Formula; Symmetry; Case; Functional; Mean distance to the closest neighbouring atom [angstrom]; Minimum distance from O to its nearest neighbors [angstrom]; Longest O–X distance (X = first-shell neighbor) [angstrom]
ceria (cerium(IV) oxide); Fm-3m, no. 225; under biaxial strain of +1% in the (001) plane, other dimensions fixed; DFT (PBEsol); 2.353; 2.353; 2.353